When ScSb3Se6 in P21/m is calculated with G0W0 from r2SCAN (with r2SCAN's spin-orbit coupling added), the calculated min. direct gap (G0W0, incl. SOC) is 0.89 eV and the calculated direct QP gap minus fundamental QP gap (G_0W_0, SOC included) is 0.00 eV. When the calcium titanium nitride Ca$_{4}$TiN$_{4}$ in P$\bar{1}$ is calculated with G0W0 from r2SCAN, the calculated min. direct gap (G0W0, incl. SOC) is 2.78 eV and the calculated direct QP gap minus fundamental QP gap (G_0W_0, SOC included) is 0.15 eV. When the zinc indium tin oxide ZnIn$_{2}$SnO$_{6}$ in R3 is calculated with G0W0 from r2SCAN (with r2SCAN's spin-orbit coupling added), the calculated min. direct gap (G0W0, incl. SOC) is 3.37 eV and the calculated direct QP gap minus fundamental QP gap (G_0W_0, SOC included) is 0.05 eV. We ran G0W0 from r2SCAN (with r2SCAN's spin-orbit coupling added) on BaGa$_{2}$GeS$_{6}$ in P1 and found that its calculated min. direct gap (G0W0, incl. SOC) is 4.38 eV and its calculated direct QP gap minus fundamental QP gap (G_0W_0, SOC included) is 0.00 eV. We ran G0W0 from r2SCAN (with r2SCAN's spin-orbit coupling added) on YScO3 in Pnma and found that its calculated min. direct gap (G0W0, incl. SOC) is 7.15 eV and its calculated direct QP gap minus fundamental QP gap (G_0W_0, SOC included) is 0.04 eV. We ran G0W0 from r2SCAN (with r2SCAN's spin-orbit coupling added) on the barium tantalum oxide Ba$_{2}$Ta$_{2}$O$_{7}$ in Immm and found that its calculated min. direct gap (G0W0, incl. SOC) is 4.37 eV and its calculated direct QP gap minus fundamental QP gap (G_0W_0, SOC included) is 0.28 eV. We ran G0W0 from r2SCAN (with r2SCAN's spin-orbit coupling added) on LiGe3P3 in Pbam and found that its calculated min. direct gap (G0W0, incl. SOC) is 1.82 eV and its calculated direct QP gap minus fundamental QP gap (G_0W_0, SOC included) is 0.22 eV. When the calcium lanthanum selenide CaLa$_{2}$Se$_{4}$ in I$\bar{4}$2d is calculated with G0W0 from r2SCAN (with r2SCAN's spin-orbit coupling added), the calculated min. direct gap (G0W0, incl. SOC) is 2.99 eV and the calculated direct QP gap minus fundamental QP gap (G_0W_0, SOC included) is 0.00 eV.